Computed values

Task: estimate the r2SCAN result for orthorhombic Ca2Ni2Rh3B4 (Fmmm).
Answer: elastic constant (C11) 299 GPa, elastic constant (C12) 110 GPa, elastic constant (C13) 115 GPa, elastic constant (C22) 206 GPa, elastic constant (C23) 150 GPa and elastic constant (C33) 285 GPa

Task: estimate the r2SCAN result for AgPtInO4 (Imma).
Answer: elastic constant (C44) 42.3 GPa, elastic constant (C55) 44.5 GPa and elastic constant (C66) 23.4 GPa

Q: What does r2SCAN give for Ca3Zn4In2 (C2/m)?
A: The elastic constant (C46) is -7.5 GPa.

Task: estimate the r2SCAN result for orthorhombic Ti2PdAu2 (Cmcm).
Answer: elastic constant (C44) 21.6 GPa, elastic constant (C55) 49.8 GPa and elastic constant (C66) 54.3 GPa

Task: estimate the r2SCAN result for Ca13Ir2 (P-1).
Answer: elastic constant (C45) 0.8 GPa, elastic constant (C46) -1.1 GPa and elastic constant (C56) 1.0 GPa

Task: estimate the r2SCAN result for monoclinic Sc3Zn4Ga2 (C2/m).
Answer: elastic constant (C44) 72.0 GPa, elastic constant (C55) 54.4 GPa, elastic constant (C66) 73.3 GPa, elastic constant (C15) -19.0 GPa, elastic constant (C25) 2.5 GPa and elastic constant (C35) -17.7 GPa

Task: estimate the r2SCAN result for monoclinic Sr3Rh4Cu2 (C2/m).
Answer: elastic constant (C11) 115 GPa, elastic constant (C12) 33.7 GPa, elastic constant (C13) 48.7 GPa, elastic constant (C22) 161 GPa, elastic constant (C23) 66.7 GPa and elastic constant (C33) 149 GPa

Task: estimate the r2SCAN result for rhombohedral La2Ir3Sn (R-3m).
Answer: elastic constant (C11) 228 GPa, elastic constant (C12) 78.7 GPa, elastic constant (C13) 117 GPa, elastic constant (C33) 254 GPa, elastic constant (C44) 17.7 GPa and elastic constant (C14) 3.6 GPa

Q: What does r2SCAN give for tetragonal PuGe2 (I4_1/amd)?
A: The elastic constant (C11) is 110 GPa, the elastic constant (C12) is 48.6 GPa, the elastic constant (C13) is 48.2 GPa, the elastic constant (C33) is 93.9 GPa, the elastic constant (C44) is 24.4 GPa and the elastic constant (C66) is 57.5 GPa.

Q: What does r2SCAN give for cubic K3Mg20In14 (Pm-3m)?
A: The elastic constant (C11) is 75.2 GPa, the elastic constant (C12) is 23.9 GPa and the elastic constant (C44) is 27.4 GPa.

Task: estimate the r2SCAN result for orthorhombic EuMgPb (Pnma).
Answer: elastic constant (C44) 34.0 GPa, elastic constant (C55) 27.0 GPa and elastic constant (C66) 34.5 GPa

Q: What does r2SCAN+rVV10 give for triclinic RuMo2Te4 (P1)?
A: The elastic constant (C44) is 13.1 GPa, the elastic constant (C55) is 15.1 GPa, the elastic constant (C66) is 16.3 GPa, the elastic constant (C14) is 1.5 GPa, the elastic constant (C15) is 0.1 GPa and the elastic constant (C16) is -0.3 GPa.

Task: estimate the r2SCAN result for La(H2PO2)3 (P-1).
Answer: elastic constant (C11) 61.7 GPa, elastic constant (C12) 16.2 GPa, elastic constant (C13) 16.4 GPa, elastic constant (C22) 73.3 GPa, elastic constant (C23) 21.1 GPa and elastic constant (C33) 43.5 GPa

Q: What does r2SCAN give for tetragonal Rh5SnSi (P4/mmm)?
A: The elastic constant (C11) is 307 GPa, the elastic constant (C12) is 160 GPa, the elastic constant (C13) is 188 GPa, the elastic constant (C33) is 312 GPa, the elastic constant (C44) is 91.6 GPa and the elastic constant (C66) is 106 GPa.

Task: estimate the r2SCAN+rVV10 result for AgSbH2Cl8 (C2/m).
Answer: elastic constant (C44) 6.6 GPa, elastic constant (C55) 8.0 GPa, elastic constant (C66) 8.8 GPa, elastic constant (C15) -0.7 GPa, elastic constant (C25) -0.6 GPa and elastic constant (C35) 0.3 GPa

Q: What does r2SCAN give for tetragonal ordered Ba0.125Sr0.5Ca0.375 (P4/mmm)?
A: The elastic constant (C11) is 26.1 GPa, the elastic constant (C12) is -1.0 GPa, the elastic constant (C13) is 11.6 GPa, the elastic constant (C33) is 15.1 GPa, the elastic constant (C44) is 11.9 GPa and the elastic constant (C66) is 0.2 GPa.